Computed values

We ran r²SCAN on hafnium-site carbon (CHf) in monoclinic HfO2 (neutral, C relaxed off-center, resembling a vacancy-interstitial pair) and found that its C–O distance (7th nearest O among the neighbors of C and of its original site) is 3.27 Å, its radial force constant for the 7th shortest C–O contact (counting O atoms neighbouring C or its unrelaxed site) is -0.6 eV/Å², its C–O distance (8th nearest O among the neighbors of C and of its original site) is 3.30 Å and its radial force constant for the 8th shortest C–O contact (counting O atoms neighbouring C or its unrelaxed site) is -0.6 eV/Å².
We ran TASK on r2SCAN geometries on Si (Fd-3m) with Te on 1.56% of the Si sites (7.7×10²⁰ cm⁻³) (periodic array of neutral dopants, at the undoped r2SCAN lattice, no spin-orbit coupling) (remark: not checked against measurements) and found that its electron Fermi energy (E_F − E_c) with the donors replaced by host atoms and their electrons compensated by jellium is 0.363 eV.
We ran r2SCAN on r2SCAN+rVV10 geometries on a C atom (bonded to 3 C and N) of intact adsorbed tBuNH2 on bare CoSi2(111), ending in a Si-Co-Si trilayer (coverage 0.91 per nm²) and found that its ground-state partial charge on C from Bader analysis is 0.33 e, its Bader charge of C with the core hole (hole charge included) is -0.74 e and its screening electrons gained by the adsorbate with the core hole (Bader count, which overstates charge transfer) is 0.34.
When the reaction HiPr-amd* → iPr-amd* + H* on Co(0001) (HiPr-amd: N,N'-diisopropylacetamidine, iPr-amd: N,N'-diisopropylacetamidinate) is calculated with rev-vdW-DF2 (remark: not checked against measurements), the reaction energy at infinite separation of the adsorbed species is -0.37 eV.
When the surface reaction Ti(NH2)Br4_ads → Ti(NH)Br4_ads + H_ads on TiN(100), N/Ti termination is calculated with rev-vdW-DF2 (remark: this method puts whole depositions too far uphill), the reaction energy at infinite separation of the adsorbed species is 0.83 eV.
We ran r2SCAN+rVV10 on the added Zr atom (originally bonded to 6 F) carrying 1 acac (the surface has 1 F fewer) on β-ZrF4(100) decorated with a single ZrF4 unit (1.54 nm^2 surface supercell) and found that its net Bader charge on the Zr atom is 2.83 e, its total Bader charge of the ligands is -0.52 e, its distance the Zr atom is displaced outwards is 0.14 Å, its shortest bond length between the Zr atom and the surface is 2.12 Å and its CN of Zr to the surface (remaining bonds, excluding ligands) is 4.
When an O atom (bonded to 3 In and 1 Zn; 3.17 Å from the defect) at an O vacancy holding one H (charge -1; as H on metal; the missing O was bonded to 1 Ga and 3 Zn; nearest metals Zn at 1.8 Å, Zn at 1.9 Å, Zn at 2.0 Å, Ga at 3.0 Å and In at 3.3 Å) in amorphous InGaZnO4 is calculated with r²SCAN (remark: such values missed their lab check; a learned potential made the glass; it may ionize in a larger cell; metals trap two of the electrons, and in HSE06 such forms are almost never as stable as charge +1), the C_Q (e²qQ/h) of ¹⁷O is -3.23 MHz and the EFG asymmetry parameter η is 0.26.
We ran HSE on the magnesium vacancy paired with the magnesium vacancy (VMg–VMg) in rock-salt MgO (charge -2, spin 1, about D2h symmetry, nucleus: O with 5 Mg at 2.01 to 2.06 Å, 3.16 Å from the atom with the most spin, mean of 4 alike) and found that its a_iso(¹⁷O) is -1.82 MHz, its ¹⁷O axial hyperfine parameter b with A∥ = a + 2b is -1.94 MHz, its e²qQ/h for ¹⁷O is 0.96 MHz, its EFG asymmetry parameter η is 0.11, its ∫(ρ↑ − ρ↓) dV over the atom's Voronoi cell is 0.025 electrons and its integrated s spin density inside the atomic PAW sphere is 0.001 electrons.
We ran transition-state theory on rev-vdW-DF2//r2SCAN+rVV10 on Mo(CO)6 adsorbed on a full inhibitor layer of trichloro(propyl)silane (bound by Si(nPr)Cl3 + H* → SiC3H7Cl2* + HCl; 2.7 per nm²) on non-crystalline Al2O3 with 7.2 surface OH groups per square nanometer (A = 1.11 nm², P = 10 Pa) (remark: not checked against measurements; one patch of a glass that a learned potential made; the slab has a lower form; with estimated vibrations) and found that its base-10 logarithm of the equilibrium fractional coverage of the intact adsorbate at 250 °C, without reactions is -7.5.
When an O atom (bonded to 2 In and 1 Ga; 2.80 Å from the defect) at an O vacancy holding one H (charge -1; as H on metal; the missing O was bonded to 4 In; nearest metals In at 2.0 Å, In at 2.1 Å, In at 2.2 Å, In at 2.8 Å and Ga at 3.3 Å) in amorphous In-Ga mixed oxide with a molar In-to-Ga ratio of 1:2 is calculated with r²SCAN (remark: not checked against measurements; a learned potential made the glass; metals trap two of the electrons, and in HSE06 such forms are almost never as stable as charge +1; without the cell's charged background, about 0.2 eV higher per unit of positive charge; with the core hole its sign may differ), the initial-state O 1s core-level binding energy shift relative to the O average in the defect-free film is 0.12 eV and the O 1s BE shift (initial state only, same atom, defective minus pristine) is 0.14 eV.
We ran LAK ΔSCF on r2SCAN geometries on a Zn atom (neighbours O at 1.93, 1.93, 1.97 and 2.00 Å; nearest metal Zn at 2.82 Å; 3.79 Å from the defect) at interstitial H (charge +1; as a hydroxyl; nearest metals Zn at 2.3 Å, Zn at 2.4 Å, Ga at 2.5 Å, In at 2.9 Å and In at 2.9 Å) in amorphous oxide with a metal composition of In:Ga:Zn = 2:1:3 (remark: not checked against measurements; a learned potential made the glass; without the cell's charged background, about 0.2 eV higher per unit of positive charge) and found that its Zn 2p core-level binding energy shift relative to the Zn average in the defect-free film is -0.02 eV.
We ran HISS on Al2O3/Al0.25Ga0.75N(0001) interface with a nearby oxygen vacancy (0.8 Å into amorphous Al2O3 from interface 1, Ga face (0001) of Al0.25Ga0.75N against Al2O3, site bonded to 2 Al + 1 Ga) (remark: one site in one model; a metastable level in HSE06; the same calculation in HSE06 missed its lab check) and found that its energy of the +1/0 transition level relative to the valence-band edge of Al0.25Ga0.75N is 2.85 eV.
When a 4-layer stack of H-MoTe2 in AbA BcB CbC BcB stacking (sites lettered from the bottom, anions in capitals) is calculated with optB86b-vdW (remark: not checked against measurements), the lattice constant set equal to that of the freestanding monolayer is 3.518 Å, the binding energy per interface between layers is 25.73 meV Å⁻², the electrostatic potential difference (vacuum above minus vacuum below) is -57.2 mV and the out-of-plane dipole moment per unit area P_2D (positive upward) is -0.506 pC/m.
When the Σ67 (337)[1-10] symmetric tilt grain boundary in rock-salt ZrN is calculated with RPBE (remark: not checked against measurements; a lower structure may exist; may depend on the cell's size), the work of separation (W_sep) is 2.02 J m⁻².
When antipolar orthorhombic (Pbca) Hf0.5Zr0.5O2 with Gd on 6.25% of the cation sites and compensating vacancies on 1.56% of the O sites (clamped to the polar phase's (001) plane at -2% biaxial strain, in its own lowest orientation, one quasi-random Hf15Zr15Gd2O63 cell) is calculated with GGA-PBEsol (remark: not checked against measurements), the energy relative to the polar o-phase (Pca2_1) film is -38.5 meV per formula unit.
When gaseous RuF2(NH2) (name: amidodifluororuthenium) is calculated with B2GP-PLYP-D3(BJ)//ωB97X-D3(BJ) (remark: not checked against measurements), the E(neutral) − E(anion) at the anion's equilibrium geometry is 2.16 eV.